Calculated properties

Formula, System, Method, Remark, Shortest edge of the pseudocubic cell [Å], Middle edge of the pseudocubic cell [Å], Longest edge of the pseudocubic cell [Å]
Ce-doped Pbcn Hf₀.₅Zr₀.₅O₂ (3.12 cat.% Ce), "stress-free, one quasi-random Zr16Hf15CeO64 cell", r2SCAN meta-GGA, -, 4.968, 5.235, 5.730
"Pca2₁ Hf₀.₅Zr₀.₅O₂ with 3.12% Ca on cation sites, compensated by vacancies on 1.56% of O sites", "clamped to the polar phase's (001) plane at 0% biaxial strain, in its own lowest orientation, one quasi-random Zr16Hf15CaO63 cell", r²SCAN+rVV10, not checked against measurements, 5.045, 5.084, 5.253